RPBE on r²SCAN+rVV10 geometries gives one Au atom on free-standing pristine monolayer 1T-ZrS2 (remark: the same calculation in r2SCAN+rVV10 missed its lab check) a binding energy at the most stable site, relative to the free atom (positive = bound) of 0.68 eV. LAK on r²SCAN geometries predicts that an O atom (bonded to 1 In and 2 Ga; 2.88 Å from the defect) at an O vacancy holding two H (charge 0; as two H on metals; the missing O was bonded to 1 In and 2 Ga; nearest metals Ga at 2.0 Å, In at 2.1 Å, Ga at 2.5 Å, In at 3.0 Å and Ga at 3.4 Å) in amorphous InGaZnO_x (In/Ga/Zn molar ratio 2/3/1) (remark: such values missed their lab check; a learned potential made the glass) has a ¹⁷O quadrupole coupling constant (C_Q) of 4.25 MHz. r²SCAN+rVV10 on rev-vdW-DF2 geometries gives an ordered monolayer of the carboxylic acid C12H22O2 (R-COOH → RCOO* + H*, R = undec-10-enyl, H* on a surface anion) on clean AlN(10-10) (remark: not checked against measurements; a small difference, which magnifies errors) an incremental reaction energy per added molecule (2.59 → 3.24 nm⁻², negative if exothermic) of -5.7 eV and an incremental reaction energy per added molecule (3.24 → 4.32 nm⁻², negative if exothermic) of -3.1 eV. ωB97X-D3(BJ) predicts that the pre-reactive complex for gas-phase ligand exchange between Al(CH3)2Cl and SnCl4 to form Al(CH3)Cl2 and Sn(CH3)Cl3 (singlet state) has a molar entropy at 298 K and 1 bar referenced to the isolated reactants of -163.7 J/(mol K), a Cl–Sn bond length (additional bond between the reactants) of 2.64 Å, a Mayer bond order (MBO) of the additional Cl–Sn bond linking the reactants of 0.50 and a sum of Hirshfeld atomic charges Σq over the fragment from reactant 1 of -0.02 e. HISS predicts that a regular O atom (as a self-trapping site) near the interface of amorphous HfO2 on amorphous InGaZn4O7 (2.3 Å into the amorphous InGaZn4O7 from interface 1, at a site bonded to 1 Ga + 1 In + 1 Zn, Fermi level at the VBM of amorphous InGaZn4O7) (remark: one site in one model; not checked against measurements) has a formation energy relative to the as-built neutral site at charge 0 of 0.00 eV. r²SCAN on r²SCAN+rVV10 geometries gives a surface O atom (bonded to Ta, and to Hf of the adsorbate; level with the adsorbate-free surface's top heavy atom) beside the adsorbed product of the step O-H* + O-Hf(NEtMe)3* → (O)2Hf(NEtMe)2* + HNEtMe (earlier: Hf(NEtMe)4 binds at O-H and loses NEtMe as HNEtMe) on non-crystalline Ta2O5 carrying 4.7 OH per nm² of surface (surface concentration Γ = 0.79 nm⁻²) (remark: one small patch, and a learned potential made the glass; the surface is metastable, as it has a lower form; the product may have lower forms) a Bader atomic charge q(O) in the electronic ground state of -1.17 e and a final-state partial charge on O from Bader analysis, including the charge of the core hole of -0.71 e. HSE06-D3(BJ)//r²SCAN+rVV10 gives the etch step (*Ge)SiI3 → *GeI + SiI2(g) (SiI2 leaving) on Ge(111) with a single hydrogen atom chemisorbed on each first-layer germanium atom (1.25 nm² surface cell) (remark: not checked against measurements) a reaction energy to the adsorbed final state, before desorption of 1.12 eV. ωB97M-V/SMD//B3LYP-D4 gives wet-chemical Ge-H bond oxidation by aqueous H2SO5 in a GeH(SiH3)2-H cluster representing SiGe (+3 explicit H2O, [preassociated etchant] = 1 M, one-step oxidation) (remark: this method missed its lab check; probably too high, as this functional overestimates saddles with a long O-O bond) a ΔG‡ (separated-reactant reference), Ge-O and H-O formation with Ge-H and O-O rupture and H transfer, 25 °C of 129.6 kJ mol⁻¹. HSE06 ΔSCF on r²SCAN geometries gives a complex of a silicon substitutional on boron and a magnesium substitutional on boron in h-BN [P63/mmc, hexagonal] (at the measured lattice, charge 0, atom: N with 1 B at 1.39 Å, 1 Si at 1.61 Å and 1 Mg at 1.97 Å, 1.6 Å from the defect) (remark: such values missed their lab check) a ΔEB(N 1s) relative to the perfect crystal of -2.02 eV. RPBE//rev-vdW-DF2 predicts that the reaction Al(N(CH3)2)2(acac)* → Al(N(CH3)2)2* + acac* on Al-terminated NiAl(100) (acac: acetylacetonate) (remark: this method puts whole depositions too far uphill) has a reaction energy at infinite separation of the adsorbed species of -0.14 eV. optB86b-vdW on r²SCAN geometries gives Nb migration by the vacancy mechanism in TiSi [Pnma] (on Ti's site, paired with a vacancy of Ti, axes b < c < a, rich limits set by the pure elements or spontaneous vacancies, ignoring other compounds) (remark: the same calculation in r2SCAN missed its lab check; diffusion in real samples may be far faster) a diffusion activation energy at the equilibrium vacancy concentration under Ti-rich conditions of 6.91 eV and a diffusion activation energy at the equilibrium vacancy concentration under Si-rich conditions of 5.36 eV. r²SCAN-D4//ωB97X-D3(BJ) gives the reactant complex of the gas-phase protolysis HfCl3F + HF → HfCl2F2 + HCl (singlet) (remark: not checked against measurements) a ΔH(298 K) relative to separated reactants of -34.9 kJ mol⁻¹. GGA-PBEsol gives a (001) BaTiO3/BaSnO3 perovskite SL (1 and 1 cation planes in turn, stress-free, space group Amm2, pseudocubic axes a ≤ b) (remark: the same calculation in r2SCAN+rVV10 missed its lab check) a frequency of the a-polarised soft phonon of 127 1/cm, a soft-mode frequency ωs in the b direction of 127 1/cm, an ω_soft (E ∥ c) of 139 1/cm, a ratio of the soft-mode dielectric strength to the ionic permittivity along a of 0.12, a soft-mode fraction of the ionic dielectric constant along b of 0.12 and a Δε_soft/ε_ion along c of 0.26. TASK on r²SCAN+rVV10 geometries gives a wurtzite Al0.86B0.14N(0001) capacitor with shorted WSi2(110) electrodes (8 cation planes thick, ordered alloy with zigzag chains of the rarer cation, tetragonal WSi2 strained to fit the film, single domain) (remark: the same calculation in r2SCAN+rVV10 missed its lab check; an interface reacted; includes any change in the interface's bonding) a change in electron Schottky barrier height on polarization reversal (P away from minus toward the electrode) of 0.57 eV. r²SCAN predicts that a complex of a fluorine substitutional on oxygen and a boron substitutional on beryllium in wurtzite BeO [P63mc, hexagonal] (defect charge of 0) (remark: such values missed their lab check) has an initial-state O 1s BE shift vs. pristine bulk (one atom, 1.5 Å from defect center) of -0.32 eV, an initial-state O 1s BE shift vs. pristine bulk (one atom, 1.8 Å from defect center) of 0.34 eV, an initial-state O 1s BE shift vs. pristine bulk (one atom, 1.9 Å from defect center) of 0.51 eV, an initial-state O 1s core-level binding-energy shift relative to the perfect crystal, averaged over 2 atoms 3.4 Å from the defect center of 0.20 eV, an initial-state O 1s core-level binding-energy shift relative to the perfect crystal, averaged over 2 atoms 3.7 Å from the defect center of 0.16 eV and an initial-state O 1s BE shift vs. pristine bulk (one atom, 3.9 Å from defect center) of -0.57 eV. HISS predicts that an O vacancy near the interface of Si2N2O on Si(001) (4.5 Å into the amorphous Si2N2O from interface 1, at a site bonded to 2 Si) (remark: one site in one model; shallow levels aren't counted) has a charge state of lowest formation energy over the whole Si band gap of 0.00 e. RPBE predicts that an isolated Ta adatom at a close-packed step edge of Nb(110) (remark: the slab's magnetism may be an artefact) has a step attachment energy at the ascending step edge, relative to the terrace (negative if bound to the step) of -1.256 eV. DD-PBE0 on HSE06 geometries gives a complex of a gallium substitutional on hafnium and a fluorine substitutional on oxygen in ZrHfO4 [Pc, monoclinic] (ferroelectric orthorhombic phase with alternating (001) planes of Hf and Zr, q = +1, S = 1/2, at the O site neighboring 2 Hf and 1 Zr at 2.11 Å on average, near-C1 symmetry) (remark: a lower, rearranged state exists) a total fluorine spin population of 0.00 electrons, a total gallium spin population of -0.01 electrons, a total hafnium spin population of -0.01 electrons, a total oxygen spin population of 1.03 electrons and a total zirconium spin population of -0.02 electrons. optB86b-vdW gives an In2SeTe bilayer of GaSe-type layers in AbbA CbbC stacking, the lower layer Te-In-In-Se and the upper Se-In-In-Te from the bottom (site letters run upward through the stack, cations lowercase and anions uppercase) (remark: not checked against measurements) an interlayer shear mode of rigid layers of 15.7 1/cm and an interlayer breathing mode of rigid layers of 21.1 1/cm. r²SCAN-D4//ωB97X-D3(BJ) predicts that the reactant complex of the gas-phase abstraction Ti(CH3CH(CH3)O)4 + H → Ti(CH3CH(CH3)O)3(CH3C(CH3)O) + H2 (doublet) (remark: not checked against measurements) has a ΔH(298 K) relative to separated reactants of -2.9 kJ mol⁻¹. HSE gives Al atom adsorbed on the surface of a freestanding 1T-SnS2 monolayer (remark: the adatom has sunk in, nearly as a split interstitial; the defect holds the carrier little better than the perfect sheet does; a charge is only barely stable; such values missed their lab check) a (2+/+) charge transition level above the VBM of 0.17 eV, a (2+/+) charge transition level below the CBM of 2.35 eV and a (+2/+1) charge transition level relative to the vacuum level of -7.27 eV. r²SCAN gives a Si dangling bond (backed by two Si and one Ge, a centre of the Pb family) near the interface of SiO2/Si0.75Ge0.25(001) strained to Si (0.9 Å into the Si0.75Ge0.25 from interface 1, total charge 0, reaction: Si-F + H2O → Si-OH + HF) (remark: one path at one site in one model; not checked against measurements) a transition-state energy relative to the isolated neutral passivated site and gas-phase H2O of 0.86 eV and an energy of the reaction end point, taking the isolated charge-neutral passivated site plus H2O(g) as zero of -0.09 eV. r²SCAN predicts that Si on P's site at the Ga core of the 90° Shockley partial in GaP [F-43m] (Burgers vector 1/6⟨112⟩, line along ⟨110⟩, glide plane (111), core structure: glide set, with the double-period reconstruction, one defect per 15.4 Å of line) (remark: this method missed its lab check in Si; includes the potential of a charged line, which depends on the cell) has a defect–dislocation interaction energy, attraction counted as positive, Fermi energy 0.45 eV above the valence band edge of 0.97 eV and a defect–dislocation interaction energy, attraction counted as positive, Fermi energy 1.27 eV above the valence band edge of 0.22 eV. LAK on r²SCAN geometries predicts that an O atom (bonded to 2 In, 1 Ga and 1 Zn at 1.85 to 2.30 Å) in amorphous InGaZnO_x (In/Ga/Zn molar ratio 2/1/2) (melt-quench model no. 5, without defects) (remark: such values missed their lab check; a learned potential made the glass) has a ¹⁷O quadrupole coupling constant (C_Q) of -3.31 MHz. ωB97M-V on a saddle from the learned potential OrbMol-v2 gives SiHCl3 + CH3C(O)OH → SiHCl2OC(CH3)(O) + HCl (gas-phase protonolysis) (remark: not checked against measurements; DFT didn't confirm this saddle) a singlet TS electronic energy with respect to the isolated reactants of 39.6 kJ mol⁻¹. r²SCAN predicts that an O atom (bonded to 3 Ga; 2.68 Å from the defect) at an O vacancy holding two H (charge 0; as two H on metals; the missing O was bonded to 2 Ga and 1 Zn; nearest metals Ga at 1.7 Å, Ga at 2.9 Å, Ga at 3.1 Å, Zn at 3.6 Å and Ga at 3.7 Å) in gallium zinc oxide (amorphous, 1 Ga per 1 Zn) (remark: not checked against measurements; a learned potential made the glass; includes a lasting rearrangement of the glass; with the core hole its sign may differ) has an O 1s binding energy shift in the initial-state approximation, relative to the O mean in the pristine film of 0.91 eV and an initial-state O 1s core-level binding energy shift relative to the same atom in the defect-free structure of 0.16 eV. rev-vdW-DF2 predicts that solid Ni(C14H14) (C14H14 has SMILES C(=CCc1cc[cH-]c1)Cc1cc[cH-]c1) (molecular crystal, sp. gr. P21/c, Z(primitive) = 8) (remark: this method missed its lab check on differences between like compounds; this functional's sublimation energies depend on the pseudopotentials) has an electronic sublimation energy (no vibrational corrections) of 102.2 kJ mol⁻¹, a molar enthalpy of sublimation at T = 298 K, taken as the electronic sublimation energy minus 2RT of 97.3 kJ mol⁻¹, a static sublimation energy without molecular relaxation of 103.2 kJ mol⁻¹ and a single-molecule energy change on optimisation in vacuo from the solid-state geometry of -1.0 kJ mol⁻¹. TASK predicts that O_i near the a-Al2O3/a-SiO2 interface (distance to interface 1 = 5.5 Å, in a-SiO2, CN(Si) = 2 at q = +1, CN(Si) = 2 at q = -2) (remark: one site in one model; includes a wider rearrangement of the stack; the defect moves or rebonds away from this site; not converged with the cell's size; its depth differs with its charge; the same calculation in HSE06 missed its lab check) has an effective correlation energy U for defect charge q = 0 of 1.17 eV and an effective correlation energy U for defect charge q = -1 of -1.12 eV. PBEsol on r²SCAN geometries predicts that a palladium substitutional on titanium in TiC [Fm-3m, cubic] (chemical-potential range limited by precipitation of the pure elements or by vacancies forming spontaneously, without other compounds as competing phases) (remark: not checked against measurements) has a dissolution energy of Pd from bulk Pd (Ti-rich) of 3.75 eV and a dissolution energy of Pd from bulk Pd (C-rich) of 3.08 eV. DD-PBE0 on HSE06 geometries predicts that a complex of a nitrogen substitutional on oxygen and a nitrogen substitutional on oxygen in monoclinic ZrO2 (charge +2, spin 1, on the O site with 3 Zr at a mean 2.09 Å and the O site with 3 Zr at a mean 2.09 Å, about C1 symmetry) (remark: the ground state is unsure) has a total nitrogen spin population of 1.56 electrons, a total oxygen spin population of 0.20 electrons and a total zirconium spin population of 0.24 electrons. r²SCAN gives t-phase HfO2 (space group P42/nmc) with 12.5 cation% Al and 6.25 cation% Mo (zero pressure, one Hf26Al4Mo2O64 SQS) (remark: the same calculation in r2SCAN+rVV10 missed its lab check; the tetragonal cell is distorted, and is tetragonal only on average) a relative energy with respect to the ferroelectric Pca2_1 phase of -36.8 meV per formula unit. BEEF-vdW on rescaled rev-vdW-DF2 geometries predicts that O out-diffusion at the N-terminated ε-TaN(10-11) surface (weakest-bound of 4 O adatoms per supercell (4.8 atoms/nm²), from its preferred site 2.15 to 4.3 Å below the surface to its preferred subsurface site in the top 2.15 Å, others still adsorbed) (remark: not checked against measurements; the saddle leads to a state with a displaced host atom) has an overall electronic energy barrier (w/o ZPVE) of 2.99 eV.